[CCSD(T)//ωB97X-D3(BJ)] gas-phase ionizing electron–SbH2(NiPr2) collision yielding SbH2 + NiPr2⁺ + 2e (fragment ion rearranged) (remark: not checked against measurements): thermochemical threshold energy at 0 K = 6.67 eV
[r²SCAN-D4//ωB97X-D3(BJ)] gas-phase dissociative ionization e⁻ + W(NtBu)2(NMe2) → W(NtBu)2 + NMe2⁺ (rearranged) + 2 e⁻ (remark: not checked against measurements): thermochemical threshold energy at 0 K = 9.86 eV
[CCSD(T)//ωB97X-D3(BJ)] gas-phase dissociative ionization e⁻ + BH(tBu)2 → B(tBu)2 + H⁺ + 2 e⁻ (remark: not checked against measurements): thermochemical threshold energy at 0 K = 17.98 eV
[B2GP-PLYP-D3(BJ)//ωB97X-D3(BJ)] gas-phase dissociative ionization e⁻ + BMe2(acac) → BMe(acac)⁺ + CH3 + 2 e⁻, acac: acetylacetonato (remark: not checked against measurements): thermochemical threshold energy at 0 K = 7.98 eV
[r²SCAN-D4//ωB97X-D3(BJ)] gas-phase dissociative ionization e⁻ + CrCp(OH) → CrCp⁺ + OH + 2 e⁻ (remark: not checked against measurements): thermochemical threshold energy at 0 K = 10.78 eV
[CCSD(T)//ωB97X-D3(BJ)] dissociative electron attachment to gas-phase WOCl4(OH2) yielding WOCl3(OH2)⁻ + Cl (remark: not checked against measurements; some of this molecule's thresholds have a large triples correction; a ground state's spin is unsure): thermochemical threshold energy at 0 K = 0.68 eV
[B2GP-PLYP-D3(BJ)//ωB97X-D3(BJ)] gas-phase ion-pair formation e⁻ + W(CO)5(SMe2) → W(CO)5⁻ + Me2S⁺ + e⁻ (remark: not checked against measurements): thermochemical threshold energy at 0 K = 8.19 eV
[PBE0-D3(BJ)//ωB97X-D3(BJ)] gas-phase dissociative electron attachment e⁻ + V(NtBu)F3 → VF3⁻ + NtBu (remark: not checked against measurements): thermochemical threshold energy at 0 K = 1.77 eV
[ωB97M-V//ωB97X-D3(BJ)] gas-phase ion-pair formation e⁻ + TeMe(SMe) → TeMe⁻ + SMe⁺ (rearranged) + e⁻ (remark: not checked against measurements): thermochemical threshold energy at 0 K = 8.33 eV
[r²SCAN-D4//ωB97X-D3(BJ)] gas-phase dissociative electron attachment e⁻ + TeCl(NEt2) → Te(NEt2) + Cl⁻ (remark: not checked against measurements): thermochemical threshold energy at 0 K = -0.85 eV
[B2GP-PLYP-D3(BJ)//ωB97X-D3(BJ)] gas-phase ion-pair formation e⁻ + Hf(OMe)4(OMe2) → Hf(OMe)3(OMe2)⁺ + OCH3⁻ + e⁻ (remark: not checked against measurements): thermochemical threshold energy at 0 K = 7.66 eV
[CCSD(T)//ωB97X-D3(BJ)] the gas-phase ion-pair formation e⁻ + B(OEt)3 → B(OEt)2⁺ + OEt⁻ + e⁻ (remark: not checked against measurements): thermochemical threshold energy at 0 K = 9.92 eV
[B2GP-PLYP-D3(BJ)//ωB97X-D3(BJ)] gas-phase dissociative ionization e⁻ + NbF4(OiPr) → NbF3(OiPr)⁺ + F + 2 e⁻ (remark: not checked against measurements): thermochemical threshold energy at 0 K = 12.16 eV
[B2GP-PLYP-D3(BJ)//ωB97X-D3(BJ)] gas-phase dissociative electron attachment e⁻ + Ti(OMe)4(AsH3) → Ti(OMe)3(AsH3)⁻ + OCH3 (remark: not checked against measurements; a ground state's spin is unsure): thermochemical threshold energy at 0 K = 4.10 eV
[PBE0-D3(BJ)//ωB97X-D3(BJ)] gas-phase ion-pair formation e⁻ + ScCl2(NEt2) → ScCl(NEt2)⁺ + Cl⁻ + e⁻ (remark: not checked against measurements): thermochemical threshold energy at 0 K = 7.44 eV
[ωB97M-V//ωB97X-D3(BJ)] production of NH2⁻ plus Mn(CO)3 by dissociative attachment of a free electron to vapor-phase Mn(NH2)(CO)3 (remark: not checked against measurements; unsure, as CCSD(T) disagrees; the double hybrid and the other functionals disagree): thermochemical threshold energy at 0 K = 2.62 eV
[CCSD(T)//ωB97X-D3(BJ)] gas-phase dissociative electron attachment e⁻ + Co(CO)(NO)(NCMe) → Co(CO)(NO)⁻ + MeCN, NCMe: acetonitrile (remark: not checked against measurements; some of this molecule's thresholds have a large triples correction): thermochemical threshold energy at 0 K = -0.12 eV
[ωB97M-V//ωB97X-D3(BJ)] gas-phase dissociative ionization e⁻ + SbH(NEtMe)2 → Sb(NEtMe)2⁺ + H + 2 e⁻ (remark: not checked against measurements): thermochemical threshold energy at 0 K = 8.66 eV
[r²SCAN-D4//ωB97X-D3(BJ)] gas-phase dissociative electron attachment e⁻ + AsMe2(OtBu) → AsMe(OtBu)⁻ + CH3 (remark: not checked against measurements): thermochemical threshold energy at 0 K = 1.79 eV
[CCSD(T)//ωB97X-D3(BJ)] gas-phase dissociative ionization e⁻ + Ru(allyl)Br(CO) → Ru(allyl)(CO)⁺ + Br + 2 e⁻ (remark: not checked against measurements; some of this molecule's thresholds have a large triples correction): thermochemical threshold energy at 0 K = 10.52 eV
[PBE0-D3(BJ)//ωB97X-D3(BJ)] gas-phase dissociative ionization e⁻ + Ti(vinyl)(NMe2)3 → Ti(NMe2)3 + C2H3⁺ + 2 e⁻ (remark: not checked against measurements): thermochemical threshold energy at 0 K = 11.77 eV
[r²SCAN-D4//ωB97X-D3(BJ)] the gas-phase ion-pair formation e⁻ + As(NH2)(NHtBu)2 → As(NH2)(NHtBu)⁻ + NHtBu⁺ (rearranged) + e⁻ (remark: not checked against measurements): thermochemical threshold energy at 0 K = 6.89 eV
[B2GP-PLYP-D3(BJ)//ωB97X-D3(BJ)] gas-phase ion-pair formation e⁻ + WCl5(NMe3) → WCl5⁻ + NMe3⁺ + e⁻ (remark: not checked against measurements): thermochemical threshold energy at 0 K = 5.66 eV
[CCSD(T)//ωB97X-D3(BJ)] gas-phase ion-pair formation e⁻ + HfCl3(OEt) → HfCl2(OEt)⁺ + Cl⁻ + e⁻ (remark: not checked against measurements): thermochemical threshold energy at 0 K = 8.81 eV